Compound & Space group & System & Theory & Result \\
\hline
Th5Bi3 & P63/mcm & (0001) surface & r2SCAN+rVV10 & work function Φ 3.1 eV \\
Al$_3$Ca (221) & Pm$\bar{3}$m & - & DFT-r2SCAN & work function Φ 3.6 eV \\
Sn$_3$O$_4$ & P4$_2$/mbc & - & DFT-HSE06 & calculated E$_g$^dir 2.47 eV; theoretical density 5.94 g cm⁻³; energy relative to competing phases 39 meV per atom \\
CuLuO$_2$ & R$\bar{3}$m & - & optB86b-vdW & mean atomic volume 15 Å^3/atom \\